Computed values

m-HfO2, W-H pair (W_{Hf}–H_{i}), charge +1, spin 1, about C1 symmetry, nucleus: Hf with 7 O at 2.03 to 2.27 Å, 3.45 Å from the atom with the most spin / PBEsol on HSE06 geometries / net spin within the atom's Voronoi cell 0.006 electrons
4H-SiC, P-Sc pair (PC–ScSi), 4H polytype, charge +1, spin 1/2, on the quasi-cubic site of C and the quasi-cubic site of Si, about Cs symmetry, nucleus: C with 4 Si at 1.87 to 1.90 Å, 2.77 Å from the atom with the most spin, mean of 2 alike / r²SCAN on HSE06 geometries / net spin within the atom's Voronoi cell 0.068 electrons
diamond cubic Si in Fd-3m, #227, Sn-Co pair (Sn_{Si}–Co_{i}), charge +1, spin 1, about C2v symmetry, nucleus: Si with 4 Si at 2.35 to 2.39 Å and 1 Co at 2.40 Å, 2.4 Å from the atom with the most spin, mean of 2 alike / DD-PBE0 on HSE06 geometries / net spin within the atom's Voronoi cell 0.046 electrons
zinc-blende GaAs in F-43m, #216, Ta dopant on a Ga site (TaGa), charge +1, spin 1/2, about D2d symmetry, nucleus: Ta with 4 As at 2.50 Å, part of the defect and with the most spin / r²SCAN on HSE06 geometries / net spin within the atom's Voronoi cell 0.787 electrons
monoclinic ZrO2 in P21/c, #14, Ga-F pair (Ga_{Zr}–F_{i}), charge -1, spin 1/2, about C1 symmetry, nucleus: F with 3 Zr at 2.15 to 2.68 Å and 3 O at 2.38 to 2.45 Å, part of the defect, 2.38 Å from the atom with the most spin / PBEsol on HSE06 geometries (remark: this charge is never the stable one) / net spin within the atom's Voronoi cell 0.002 electrons
w-AlN, Li dopant on an Al site (LiAl), charge 0, spin 1, about Cs symmetry, nucleus: Al with 4 N at 1.87 to 1.89 Å, 1.89 Å from the atom with the most spin, mean of 2 alike / HSE06 / net spin within the atom's Voronoi cell -0.002 electrons / s-orbital spin population in the atom's PAW sphere -0.003 electrons / p-orbital spin population in the atom's PAW sphere -0.005 electrons / d-orbital spin population in the atom's PAW sphere 0.004 electrons
low quartz (SiO2), Ir dopant on a Si site (IrSi), charge -2, spin 1/2, about C1 symmetry, nucleus: O with 1 Si at 1.58 Å and 1 Ir at 2.03 Å, 2.03 Å from the atom with the most spin / r²SCAN on HSE06 geometries / net spin within the atom's Voronoi cell 0.029 electrons
HfZrO4 in Pc, Si on Hf's site next to W on Hf's site, polar orthorhombic phase, Hf and Zr in alternate (001) planes, charge -1, spin 3/2, about C1 symmetry, nucleus: Hf with 7 O at 2.04 to 2.31 Å, 3.44 Å from the atom with the most spin / HSE06 / net spin within the atom's Voronoi cell 0.007 electrons / d-orbital spin population in the atom's PAW sphere 0.005 electrons
diamond-cubic Ge in Fd-3m, #227, Si-H pair (Si_{Ge}–H_{i}), at the measured lattice, charge 0, spin 1/2, about C3v symmetry, nucleus: Ge with 1 H at 1.74 Å and 3 Ge at 2.41 to 2.42 Å, with the most spin / PBEsol on HSE06 geometries (remark: this charge is never the stable one; probably depends on the cell's size) / net spin within the atom's Voronoi cell 0.065 electrons
hexagonal La2O3 in P-3m1, #164, Al-vacancy pair (AlLa–VO), charge -1, spin 1/2, on the O site with 4 La at a mean 2.39 Å, about Cs symmetry, nucleus: La with 6 O at 2.38 to 2.84 Å, with the most spin, mean of 2 alike / PBEsol on HSE06 geometries / net spin within the atom's Voronoi cell 0.157 electrons